Task: estimate the HSE06 hybrid DFT result for Ag substituting for W in WV2O6 in P42/mnm (1 in 4).
Answer: D(E) averaged from about 0.4 eV below to about 0.4 eV above E_F 0.048 states/eV per atom, electron spin polarization in an energy window around E_F 98.19 %, net spin magnetic moment per cell 11 Bohr magnetons and largest on-site spin moment 1.626 Bohr magnetons

Q: What does HSE06 hybrid DFT give for Na at the Zr position (NaZr) (8-fold site) in Zr3GeO8 in I-42m (substituted fraction x = 1/6)?
A: The calculated largest eigenvalue gap in the neighborhood of the Fermi level is 3.623 eV, the calculated energy separation between the highest filled and lowest empty states is 0.081 eV, the net spin magnetic moment per cell is 3 Bohr magnetons and the largest on-site spin moment is 0.626 Bohr magnetons.

Q: What does HSE06 hybrid DFT give for the (100) surface of Au3Ge2 in P-1 (9.8 Å film)?
A: The calculated band gap E_g is 0.0 eV.

Q: What does HSE06 hybrid DFT give for CaMgC3 (calcium magnesium carbide) in Pmn2_1?
A: The average bond length from Ca to its 5 closest atoms is 2.498 Å.

Q: What does r2SCAN meta-GGA give for a (110)-oriented surface of MnRhCoGa intermetallic in F-43m (film thickness 8.2 Å)?
A: The surface energy is 2.0 J/m^2.

Task: estimate the PET-OMat-S (machine-learned potential) result for HfFe4Ni in F-43m.
Answer: E_form -0.1 eV/atom

Task: estimate the N12 result for Zn at the Ni position (ZnNi) (next to 4 Al and 8 Ni) in ZrNi6Al intermetallic in P4/mmm (substituted fraction x = 1/24).
Answer: ΔE_sub -0.2 eV

Task: estimate the DFT (PBEsol) result for a neutral B vacancy in BSiPN4 in R3 (56-atom cell) (remark: doubtful: the moment doesn't fit the electron count, so bands are partly filled on this k-mesh).
Answer: net spin magnetic moment per cell 2.834 Bohr magnetons and largest on-site spin moment 0.370 Bohr magnetons